| compound | space group | functional | birefringence δ | refractive index n | lab value |
|---|---|---|---|---|---|
| BaZnO2 | P3121 | HSE06, of the electrons alone, at long wavelengths | 0.006 | 1.898 | - |
| Li4CoMn3(PO4)4 | Pm, #6 | HSE06, on the structure from r2SCAN+U, of the electrons alone, at long wavelengths | 0.014 | 1.681 | - |
| CuMg2V2O8 | P21/c | HSE06, on the structure from r2SCAN+U, of the electrons alone, at long wavelengths | 0.099 | 1.964 | - |
| Ti2SiO6 | P-31m, #162 | B3LYP, of the electrons alone, at long wavelengths | 0.314 | 2.351 | - |
| MgGeP2 | I-42d, #122 | r2SCANh, of the electrons alone, at long wavelengths | 0.090 | 2.814 | - |
| Mg4Nb2O9 | P21/c, #14 | HSE06, of the electrons alone, at long wavelengths | 0.058 | 1.991 | - |
| Pr2NiMnO6 double perovskite | - | HSE06, on the structure from r2SCAN+U, of the electrons alone, at long wavelengths | 0.034 | 2.379 | - |
| ordered CdSn0.5Ge0.5P2 | I-4, #82 | r2SCAN, of the electrons alone, at long wavelengths | 0.039 | 3.283 | - |
| CeHf3O8 | P1, #1 | r2SCAN, of the electrons alone, at long wavelengths | 0.053 | 2.315 | - |
| Tl2ZnSnS4 | I-42m, #121 | r2SCAN, of the electrons alone, at long wavelengths | 0.205 | 2.699 | - |
| Li2FeScSi4O12 | C2, #5 | HSE06, on the structure from r2SCAN+U, of the electrons alone, at long wavelengths | 0.023 | 1.739 | - |
| chalcopyrite AgGaS2 | I-42d, #122 | r2SCAN, of the electrons alone, at long wavelengths | 0.060 | 2.498 | size of the birefringence = 0.053 (single crystal, negative (ne < no)), refractive index = 2.4 (chalcopyrite, mid-infrared) |
| SrCa2O3 | P-3m1 | r2SCAN0, of the electrons alone, at long wavelengths | 0.001 | 1.797 | - |
| LiNbO3-type ZnTiO3 | R3c, #161 | r2SCANh, of the electrons alone, at long wavelengths | 0.135 | 2.265 | - |
| CuAlSeS | I212121, #24 | r2SCANh, of the electrons alone, at long wavelengths | 0.010 | 2.440 | - |
| Al2VO5 | Cmcm, #63 | HSE06, on the structure from r2SCAN+U, of the electrons alone, at long wavelengths | 0.115 | 1.979 | - |
| olivine-type Cd2GeO4 | Pnma | r2SCAN, of the electrons alone, at long wavelengths | 0.071 | 1.959 | - |
| ringwoodite (Mg2SiO4) | - | r2SCAN+U, of the electrons alone, at long wavelengths | 0.000 | 1.703 | Mg2SiO4 (forsterite, Pnma): size of the birefringence = 0.035 (at 589 nm, gamma minus alpha), refractive index = 1.63 (at 589 nm, single value) |
| CuAu-ordered Ga0.5Al0.5As | P-4m2, #115 | r2SCANh, of the electrons alone, at long wavelengths | 0.000 | 3.033 | - |
| BaAu2SiSe4 | I222, #23 | r2SCAN, of the electrons alone, at long wavelengths | 0.296 | 2.613 | - |
| Sr4Ti3O10 | I4/mmm | r2SCANh, of the electrons alone, at long wavelengths | 0.028 | 2.184 | - |
| Ti2SnO6 | P-31m | B3LYP, of the electrons alone, at long wavelengths | 0.238 | 2.292 | - |
| LuAl(BO3)2 | R-3 | HSE06, of the electrons alone, at long wavelengths | 0.072 | 1.758 | - |
| Sr5Mn5O13 | P4/m, #83 | PBEsol+U, on the structure from r2SCAN+U, of the electrons alone, at long wavelengths | 0.172 | 2.740 | - |